Simulation summary

Experimentally, unstrained B (phase not stated) has a band gap of 1.53 eV (298 K). According to PBE0, alpha-B (biaxial ε_∥ = +0.8%, (11-20) plane) has a computed band gap of 2.7 eV.
According to CHGNet 0.3.0 (machine-learned potential), hafnium tantalum titanium oxide (HfTaTi2O8) (C2/m, no. 12) (biaxial ε_∥ = +1.5%, (001) plane) has an energy relative to the unstrained cell of 3.177 meV/atom and a mean in-plane stress, positive in tension of 2.946 GPa.